DFT results

When PdMgO3 (#12) is calculated with hybrid DFT (HSE06), the HSE06 birefringence at 193 nm is 0.528 and the index of refraction at λ = 193 nm (HSE06) is 1.16.